Computed values

- h-BN (P63/mmc), Al on B's site next to C on B's site, at the measured lattice, charge 0, spin 1/2, about C1 symmetry, nucleus: N with 1 C at 1.43 Å and 2 B at 1.45 to 1.49 Å, 1.43 Å from the atom with the most spin: HSE06 PAW-sphere p spin population of the atom -0.007 electrons
- α-quartz O2Si (P3_221), (Zr(Si) + Zr(Si)) complex, charge -1, spin 1/2, about C1 symmetry, nucleus: O with 1 Si at 1.59 Å and 1 Zr at 1.97 Å, 1.97 Å from the atom with the most spin: HSE06 (remark: a lower, rearranged state exists) PAW-sphere p spin population of the atom 0.007 electrons
- α-Al2O3 (R-3c), (Ca(Al) + N(O)) complex, charge +1, spin 1/2, about C1 symmetry, nucleus: N with 1 O at 1.42 Å, 2 Al at 1.88 to 1.90 Å and 1 Ca at 2.40 Å, part of the defect and with the most spin: HSE06 (remark: this charge is never the stable one) PAW-sphere p spin population of the atom 0.431 electrons
- AlN, (Zn(Al) + Zn(Al)) complex, charge 0, spin 1, about Cs symmetry, nucleus: N with 3 Al at 1.90 Å and 1 Zn at 2.30 Å, 3.16 Å from the atom with the most spin: HSE06 (remark: sensitive to the k-mesh) PAW-sphere p spin population of the atom 0.432 electrons
- monoclinic ZrO2 (P21/c), vanadium (V, which isn't a vacancy) on Zr's site, charge +2, spin 1/2, about C1 symmetry, nucleus: O with 3 Zr at 2.15 to 2.22 Å and 1 O at 2.42 Å, with the most spin: HSE06 (remark: a lower, rearranged state exists) PAW-sphere p spin population of the atom 0.642 electrons
- cubic O3Y2 (Ia-3), (F(O) + H(i)) complex, charge -1, spin 1/2, about C1 symmetry, nucleus: O with 4 Y at 2.22 to 2.28 Å, 4.02 Å from the atom with the most spin: HSE06 PAW-sphere p spin population of the atom 0.014 electrons
- beta-Ga2O3, (Ca(Ga) + Ga(i)) complex, charge +1, spin 1/2, on the Ga site with 6 O at a mean 2.00 Å, about C1 symmetry, nucleus: O with 4 Ga at 1.90 to 2.11 Å, 2.92 Å from the atom with the most spin: HSE06 (remark: this charge is never the stable one) PAW-sphere p spin population of the atom 0.047 electrons
- monoclinic HfO2 (P21/c), C on O's site next to Mg on Hf's site, charge 0, spin 1, on the O site with 3 Hf at a mean 2.08 Å, about C1 symmetry, nucleus: O with 1 C at 1.33 Å, 1 Mg at 2.15 Å and 2 Hf at 2.18 to 2.73 Å, 1.33 Å from the atom with the most spin: HSE06 (remark: the ground state is unsure) PAW-sphere p spin population of the atom 0.209 electrons
- ordered Hf0.5Zr0.5O2 (Pc), (Al(Hf) + Ta(Hf)) complex, polar orthorhombic phase, Hf and Zr in alternate (001) planes, charge +1, spin 1/2, about C1 symmetry, nucleus: O with 2 Hf at 2.02 to 2.22 Å and 1 Zr at 2.15 Å, 2.68 Å from the atom with the most spin: HSE06 PAW-sphere p spin population of the atom 0.048 electrons
- GaN, (Cd(Ga) + F(N)) complex, charge 0, spin 1/2, about C1 symmetry, nucleus: N with 4 Ga at 1.95 to 1.96 Å, 1.96 Å from the atom with the most spin: HSE06 (remark: this charge is never the stable one) PAW-sphere p spin population of the atom 0.017 electrons